boron-doped GaN, hexagonal BN-like polymorph with planarity enforced, 8.33% cation-site doping, clamped to the wurtzite phase's (0001) plane at -3% biaxial strain, one quasi-random Ga44B4N48 cell / r2SCAN (remark: not checked against measurements) / ΔE relative to the wurtzite film 531.1 meV per formula unit